When the (010) surface of V3Mo2Ru (space group Cmmm) (12.8 Å film) is calculated with DFT (PBEsol), the surface energy is 3.01 J/m². We ran r2SCAN meta-GGA on the (101) surface of Cr2B (space group I4/mcm) (11.4 Å film) and found that its surface energy is 3.67 J/m². When the (010) facet of Sc2MnC2 (scandium manganese carbide) (space group C2/m, monoclinic) (t_film = 9.3 Å) is calculated with DFT (PBEsol), the surface energy is 1.56 J/m². When the (110) surface of Mg3Tb (space group Fm-3m) (5.1 Å film) is calculated with DFT (PBEsol), the surface energy is 0.87 J/m². When the (110) facet of CsAuSe3 (cesium gold selenide) (space group C2/c, monoclinic) (t_film = 11.0 Å) is calculated with r2SCAN meta-GGA, the surface energy is 0.15 J/m². We ran HSE06 hybrid DFT on the (001) facet of intermetallic CaRuGa2 (space group Pnma, orthorhombic) (t_film = 8.8 Å) (remark: doubtful: it includes the strain energy of another functional's geometry) and found that its surface energy is 1.30 J/m². We ran PET-OMAD-S (machine-learned potential) on the (110) facet of intermetallic W2Pt3Pd (space group Pmm2, orthorhombic) (t_film = 6.8 Å) and found that its surface energy is 2.27 J/m². When the (10-10) facet of intermetallic Nb2RuCo3 (space group P6_3/mmc, hexagonal) (t_film = 12.4 Å) is calculated with PET-OMat-S (machine-learned potential), the surface energy is 2.44 J/m².